compound  space group  system  method  result
B<sub>3</sub>BiC<sub>3</sub>PtSc<sub>2</sub>  R3  temperature: 300  Boltzmann equation in r²SCAN  minimum over directions of the r2SCAN lattice thermal conductivity (LTC) at room temperature 3.84 W/mK; ratio of the largest to the smallest principal lattice thermal conductivity at room temperature calculated with r2SCAN 6.6; mean phonon Γ/ω (r2SCAN, 300 K) 1.0 %; proportion of κ<sub>L</sub> due to wave-like phonon tunnelling at room temperature (Boltzmann equation, r2SCAN) 1.45 %
rhombohedral copper scandium oxide  -  temperature: 300  Boltzmann equation in r²SCAN  minimum over directions of the r2SCAN lattice thermal conductivity (LTC) at room temperature 19.0 W/mK; r2SCAN BTE mode-averaged phonon linewidth normalized by frequency at room temperature 1.76 %; proportion of κ<sub>L</sub> due to wave-like phonon tunnelling at room temperature (Boltzmann equation, r2SCAN) 0.67 %